Computed values

* bare (0001) face of ruthenium, tricarbonyl(trimethylenemethane)ruthenium adsorbed on a full inhibitor layer of benzenethiol (bound by PhSH → C6H5* + S* + ½ H2; 1.9 per nm²), slab cell with a surface area of 1.57 nm²: transition-state theory on rev-vdW-DF2//r2SCAN+rVV10 (remark: not checked against measurements; it binds more strongly between the inhibitors; rates may be too high at low temperature; with estimated vibrations) common logarithm of k_des in s⁻¹ for the molecularly adsorbed species leaving intact at 150 °C 12.6
* bare (111) face of copper, tricarbonyl(trimethylenemethane)ruthenium adsorbed on a full inhibitor layer of methanesulfonic acid (bound by MeSO3H → CH3SO3* + ½ H2; 5.4 per nm²), slab cell with a surface area of 1.48 nm²: transition-state theory on optB88-vdW//r2SCAN+rVV10 (remark: not checked against measurements; the reference layer relaxed to a lower form; with estimated vibrations) common logarithm of k_des in s⁻¹ for the molecularly adsorbed species leaving intact at 150 °C 11.8, common logarithm of k_des in s⁻¹ for the molecularly adsorbed species leaving intact at 250 °C 12.9
* OH-terminated amorphous SiO2 (4.1 OH nm⁻²), tricarbonyl(2,3-dimethylbutadiene)ruthenium adsorbed on a full inhibitor layer of butylphosphonic acid (bound by BuPO3H2 + OH* → PC4H10O3* + H2O; 3.4 per nm²), slab cell with a surface area of 1.45 nm²: transition-state theory on ωB97M-V//r2SCAN+rVV10 (remark: not checked against measurements; one patch of a glass that a learned potential made; the slab has a lower form; with estimated vibrations) common logarithm of k_des in s⁻¹ for the molecularly adsorbed species leaving intact at 150 °C 11.2, common logarithm of k_des in s⁻¹ for the molecularly adsorbed species leaving intact at 250 °C 12.6
* amorphous Si3N4 with 4.3 NH2 and 4.3 NH per nm², tricarbonyl(trimethylenemethane)ruthenium adsorbed on a full inhibitor layer of butanoic acid (bound by nPrCOOH + NH2* → C4H7O2* + NH3; 4.3 per nm²), 1.16 nm² cell: transition-state theory on ωB97M-V//r2SCAN+rVV10 (remark: not checked against measurements; one patch of a glass that a learned potential made; the slab has a lower form; with estimated vibrations) common logarithm of k_des in s⁻¹ for the molecularly adsorbed species leaving intact at 150 °C 11.5, common logarithm of k_des in s⁻¹ for the molecularly adsorbed species leaving intact at 250 °C 12.7